| formula | space group | system | method | remark | result |
|---|---|---|---|---|---|
| monoclinic Mo₂SSeTe₂ | Pm, No. 6 | neutral Cu interstitial (Cuᵢ), 36-atom cell, from the pure elements | r2SCAN+rVV10 | - | formation energy 1.2 eV |
| hexagonal RuI₃ | P6₃/mcm, No. 193 | - | PBEsol+DMFT | doubtful: the cell's symmetry or starting geometry may have kept it from a lower structure | largest lasting moment of a d shell in the paramagnet 0.362 μB |